First-principles data

formula & space group & system & functional & average electron effective mass [m_e] & measured \\
\hline
SnSi$_3$O$_8$ & C2, monoclinic & - & revPBE+D3(BJ) & 0.82 & - \\
PtBrCl & Cc, monoclinic & - & DFT (PBE) & 0.61 & - \\
K$_2$BaGeO$_4$ & I-4, tetragonal & under an applied pressure of 3 GPa & DFT (PBEsol) & 0.42 & - \\
indium aluminum nitride In$_5$Al$_3$N$_8$ & C2/m, monoclinic & biaxially strained by +0.5% in the (010) plane & DFT (PBEsol) & 0.15 & - \\
Ga$_8$Se$_5$S$_3$ & P3m1, trigonal & - & PBE+D3 & 0.18 & - \\
Pb2ZrSnO6 & P4mm & - & r2SCAN meta-GGA & 0.34 & - \\
gallium scandium indium nitride GaScInN$_3$ & P3m1, trigonal & - & DFT-LDA & 0.33 & - \\
In3Ga4P7 & R3m & - & DFT-LDA & 0.08 & - \\
gallium aluminum arsenide GaAlAs$_2$ & P3m1, trigonal & biaxially strained by +1.5% in the (0001) plane & DFT (PBEsol) & 0.09 & - \\
strontium zirconium tin oxide Sr$_2$ZrSnO$_6$ & I4/m, tetragonal & biaxially strained by +0.75% in the (001) plane & DFT (PBEsol) & 0.51 & - \\
SnGe2SiO8 & Pm & - & rSCAN & 0.28 & - \\
tin oxide SnO$_2$ & P3$_1$21, trigonal & biaxially strained by -0.5% in the (10-10) plane & DFT (PBE) & 0.37 & unstrained SnO2 (P42/mnm): electron mass 0.3 m_e (density-of-states) \\